Calculated properties

RPBE ΔSCF on r2SCAN+rVV10 geometries gives a C atom (bonded to 3 H, and to Ru of the surface) of intact adsorbed CH3 on Ru(0001) with one fcc-bound H atom per top-layer Ru atom (adsorbate coverage of 0.99 per nm²) (remark: at best metastable, as a reacted form is lower) a BE(C 1s) relative to the Fermi edge with single-line experimental calibration of 282.80 eV.
rev-vdW-DF2 predicts that an ordered monolayer of the sulfonic acid C12H26O3S (R-SO3H → RSO3* + ½ H2, R = dodecyl) on bare Ta(110) (5.21 molecules per nm², 2 per cell) (remark: this kind of calculation missed its lab check; such tilts were far too large) has an average tail tilt angle from the surface normal of 25.5 deg.
TASK predicts that an As vacancy with added H near the interface of Al2O3 on Ga-terminated GaAs(001) (1.7 Å into the GaAs from interface 1, the upper cation-terminated (001) face of GaAs against Al2O3) (remark: one site in one model; one charge is only metastable; the passivant doesn't stay bonded at the defect; includes a wider rearrangement of the stack; its depth differs with its charge; the same calculation in HSE06 missed its lab check) has a defect transition level (+4/+2) above EV of GaAs of -0.83 eV, a defect transition level (+3/+2) above EV of GaAs of -1.76 eV and a defect transition level (0/-1) above EV of GaAs of 1.77 eV.
RPBE predicts that PtAl2 (Fm-3m) (fluorite-type structure, under a constant hydrostatic pressure of 4 GPa, in shear on (001) along [110], other stresses relaxed, stress and strain counted from the hydrostatic state) (remark: past the first instability in r2SCAN) has a shear component of the Cauchy stress at an imposed shear strain of 10.5% of 4.31 GPa, a shear component of the Cauchy stress at an imposed shear strain of 14% of 5.40 GPa, a shear component of the Cauchy stress at an imposed shear strain of 17.5% of 6.02 GPa, a shear component of the Cauchy stress at an imposed shear strain of 21% of 6.41 GPa, a shear component of the Cauchy stress at an imposed shear strain of 24.5% of 6.92 GPa and a shear component of the Cauchy stress at an imposed shear strain of 28% of 7.39 GPa.
r2SCAN on r2SCAN+rVV10 geometries gives a C atom (in CHO2; bonded to H and 2 O) of reacted HCOOH (split into CHO2 (on Hf) and H (on O)) on amorphous HfO₂ surface with F at an areal density of 6.7 atoms/nm² (adsorbate coverage of 0.84 per nm²) (remark: one small patch, and a learned potential made the glass; the surface is metastable, as it has a lower form; other products may be lower; less sure, as electrons probably drifted into a level that the hole pulls down) a Q_Bader of C (final state, incl. core-hole charge) of 0.51 e and a change in adsorbate Bader electron population from the ground state to the core-hole state (overestimates electron transfer) of 0.26.
harmonic transition-state theory on RPBE//rev-vdW-DF2 gives the reaction Ir(EtCp)(cod)* + O* → Ir(cyclo[C(CHCH3)CHCHCHCH])(cod)* + OH* on Ir(111) (cod: 1,5-cyclooctadiene) (remark: an adsorbate's ring lies on the surface, and has nearly left its metal) a base-10 logarithm of the per-site reverse rate constant in s⁻¹ at 300 °C and unit coverages of -4.5.
rev-vdW-DF2 gives a vertical heterostructure of one HfSe₂ monolayer on one polar α-In₂Se₃-type In₂Te₃ monolayer (2×2/√3×√3 stacking, 30° rotation, mismatch taken up by the polar layer, its sixfold-coordinated side facing HfSe₂ and its dipole pointing away) (remark: not checked against measurements) an E_VBM(HfSe₂) − E_VBM(polar layer) of 0.011 eV, a HfSe₂ VBM with respect to the vacuum level below the polar layer of -4.738 eV, a CBM offset ΔE_CBM of HfSe₂ referenced to the polar layer of -0.143 eV and a HfSe₂ CBM referenced to the vacuum level on the polar-layer side of -4.260 eV.
CCSD(T)//ωB97X-D3(BJ) predicts that the gas-phase dissociative ionization e⁻ + Hf(MeCp)Me → Hf(MeCp) + CH3⁺ + 2 e⁻ (remark: not checked against measurements; spin-contaminated) has a thermochemical threshold Eth(0 K) of 12.74 eV.